First-principles data

clean (110) facet of W, reaction HfCp(NMe2)3 → Hf(C5H5)(NMe2)2* + NMe2* (HfCp(NMe2)3 = (cyclopentadienyl)tris(dimethylamido)hafnium) at a full inhibitor layer of methanethiol (bound by MeSH → CH3S* + ½ H2; 8.1 per nm²), less one molecule per cell,, surface cell area 1.48 nm², p = 10 Pa
functional: transition-state theory on rev-vdW-DF2//r2SCAN+rVV10
remark: not checked against measurements; from a constrained structure, not a true saddle; its electronic state is in doubt; the reference layer relaxed to a lower form; with estimated vibrations
decadic logarithm of the rate coefficient in s⁻¹ for reaction out of the adsorbed state at 250 °C: -39.2

reaction Mo(CO)(PH3)(g) + e⁻ → Mo(CO)⁻(g) + PH3(g)
functional: B2GP-PLYP-D3(BJ)//ωB97X-D3(BJ)
remark: not checked against measurements; a ground state's spin is unsure; the neutral has a lower form
0 K thermochemical threshold energy: 0.74 eV

gaseous Bi(NH2), name: amidobismuth
functional: ωB97M-V//ωB97X-D3(BJ)
Bi 6p AO contribution to the ionized MO (vertical ionization): 83 %
N 2p AO contribution to the ionized MO (vertical ionization): 15 %
root-mean-square orbital radius r_rms of the electron removed by vertical ionization: 1.8 Å

the second intermediate in the aqueous cleavage of the Si-N bond of Si(NH2)3-NHSi(CH3)3 (a cluster model of SiCN) by F⁻, 3 further explicit waters, etchant at 1 mol/L, associative path; at this point: adduct
functional: ωB97M-V/SMD//B3LYP-D4
Si-N Wiberg bond order (bond to the leaving group): 0.41
IAO-derived charge of the silicon center: 1.75 e
leaving N atom charge (IAO): -0.94 e
Wiberg bond order (WBO) of the new silicon–fluorine bond: 0.46

low-cristobalite SiO2(101) carrying 4.9 single silanol (≡Si–OH) sites per nm², etch step (*O)3Si(CH3) + HF(g) + H2O(g) → (*O)2SiF(CH3) + *OH + H2O(g) (HF breaking the Si-O back bond, with H2O as the proton's relay), 1.63 nm² slab model
functional: r2SCAN+rVV10
r(Si–F) (newly formed bond, product): 1.61 Å
r(O–H) (newly formed bond, product): 0.96 Å

dissociation of Ta(NH)F4* into Ta(NH)F3* and F* on N-terminated ε-TaN(10-11)
functional: harmonic transition-state theory on r2SCAN+rVV10//rev-vdW-DF2
remark: the same calculation in rev-vdW-DF2 missed its lab check on barriers; the barrier may be too low, as DFT didn't follow the whole path
log₁₀ of the forward rate constant kf (s⁻¹) at 200 °C: 11.3
log₁₀ of the forward rate constant kf (s⁻¹) at 300 °C: 11.6
log₁₀ of the forward rate constant kf (s⁻¹) at 400 °C: 11.8
log10 of the reverse rate constant in s⁻¹ at 300 °C, per site at unit coverages: 0.8

hexagonal lanthana, N in an interstitial position (N_i)
functional: r2SCAN meta-GGA
remark: the spin is unsure; a lower state may be missing
local magnetic moment on the N atom in charge state +1, within its PAW sphere: 0.86 μB
local magnetic moment on the N atom in charge state 0, within its PAW sphere: 0.46 μB

MIM structure with a monoclinic HfO2(010) dielectric, TiN(001) electrodes and 3.7 × 10¹⁴ cm⁻² of excess O, added Ti atom (bonded to 6 O at 1.77 to 2.65 Å; 3.2 Å into the monoclinic HfO2(010) from the electrode's outer plane) at Ti on Hf's site (3.2 Å into the monoclinic HfO2(010) from the electrode's outer plane) in a stack
functional: LAK ΔSCF on r2SCAN geometries
remark: atoms' shifts narrowly missed their lab check; one small model of the interface; a final state screened by an electron from the metal, up to 1 eV under the poorly screened one
Ti 2p3/2 BE (vs. EF, calibrated to one measured line): 456.72 eV
shift in the titanium 2p binding energy from its average in the interior of the electrode in the structure without the defect: 1.89 eV

Si2N2O on (001) silicon, N atom (bonded to 3 Si at 1.72 to 1.77 Å; 3.2 Å into the amorphous Si2N2O from the interface) in a stack
functional: HSE06 hybrid DFT
remark: one small model of the interface
IAO-derived net atomic charge q(N) in the ground state: -1.10 e

aluminum [Fm-3m], [11-2] shear on (111) at fixed hydrostatic p = 4 GPa, other σij relaxed, σ and ε taken with respect to the unsheared state at p
functional: r2SCAN meta-GGA
minimum phonon frequency over q-points commensurate with a small supercell at a shear strain of 10.5% (excluding acoustic modes at Γ, imaginary given as negative): 2.89 THz
minimum phonon frequency over q-points commensurate with a small supercell at a shear strain of 14% (excluding acoustic modes at Γ, imaginary given as negative): 1.53 THz

amorphous In-Zn oxide (In:Zn = 2:1), In atom (bonded to 6 O at 2.07 to 2.27 Å), defect-free, quenched sample 2
functional: LAK on r2SCAN geometries
remark: such values missed their lab check, which had only other elements; a learned potential made the glass
¹¹⁵In NMR quadrupolar coupling parameter C_Q: -169 MHz

the gas-phase ligand exchange HfCl4 + AlH(CH3)2 → HfHCl3 + Al(CH3)2Cl
functional: collision-limit rate theory on ωB97M-V//ωB97X-D3(BJ)
remark: not checked against measurements; no saddle was found, and the real rate may be far lower
common logarithm of an upper bound on the second-order rate coefficient in cm³ molecule⁻¹ s⁻¹ at 100 °C in the infinite-pressure limit: -12.0
common logarithm of an upper bound on the second-order rate coefficient in cm³ molecule⁻¹ s⁻¹ at 200 °C in the infinite-pressure limit: -11.3
common logarithm of an upper bound on the second-order rate coefficient in cm³ molecule⁻¹ s⁻¹ at 300 °C in the infinite-pressure limit: -10.8
common logarithm of an upper bound on the second-order rate coefficient in cm³ molecule⁻¹ s⁻¹ at 400 °C in the infinite-pressure limit: -10.4

the gas-phase reaction [Be(OMe)2]2 → 2 Be(OMe)2
functional: r2SCAN-D4//PBE0-D3(BJ)
remark: not checked against measurements
dissociation enthalpy at 298 K: 238.5 kJ/mol

reaction of TiBr4 with CH3OH to form Ti(CH3O)Br3 and HBr in the gas phase
functional: ωB97M-V//ωB97X-D3(BJ)
remark: this method missed its lab check on activation energies
H(TS) − H(separated reactants) at 298 K on the singlet (S = 0) surface: 21.1 kJ/mol

gas-phase dissociative ionization e⁻ + SnMe2(NH2) → SnMe2 + NH2⁺ + 2 e⁻
functional: CCSD(T)//ωB97X-D3(BJ)
remark: not checked against measurements
0 K thermochemical threshold energy: 13.21 eV

formation of the [WO2(C6H4O2)(OH)(H2O)]⁻ anion by H⁺ release from aqueous [WO(C6H4O2)(OH)2(H2O)], ligand, in any protonation state: catecholate
functional: ωB97M-V/SMD//B3LYP-D4 with 12 explicit outer waters
remark: this method missed its lab check; the method's mean absolute error on like measurements is 1.6 log units
negative base-10 logarithm of the acid dissociation constant at 25 °C: 1.1
standard reaction free energy ΔG° at 25 °C: 6.5 kJ/mol